- monoclinic zirconia (P2_1/c, No. 14), Vac_{O}–Ca_{Zr} complex, charge +1, spin 1/2, on the O site with 3 Zr at a mean 2.09 Å, about C1 symmetry, nucleus: Ca with 6 O at 2.21 to 2.33 Å, part of the defect, 2.27 Å from the atom with the most spin: DD-PBE0 on HSE06 geometries (remark: this charge is never the stable one) quadrupole coupling eQVzz/h of ⁴³Ca -5.88 MHz, net spin on the atom (in its Voronoi cell) 0.000 electrons
- α-alumina, H_{i}–Ca_{Al} complex, charge -1, spin 1/2, about C1 symmetry, nucleus: Ca with 6 O at 2.07 to 2.29 Å, part of the defect, 2.71 Å from the atom with the most spin: hybrid DFT (HSE06) (remark: this charge is never the stable one) quadrupole coupling eQVzz/h of ⁴³Ca -4.03 MHz, field-gradient asymmetry η 0.30, net spin on the atom (in its Voronoi cell) -0.002 electrons, net s spin on the atom (in its PAW sphere) -0.001 electrons, net d spin on the atom (in its PAW sphere) -0.002 electrons